Calculated properties

formula, space group, case, functional, E_vac − E_F [eV]
Al₅Ni₃Pt₂, "P4/mmm, No. 123", "(110)-oriented surface, 8.3 Å film", BLYP, 4.38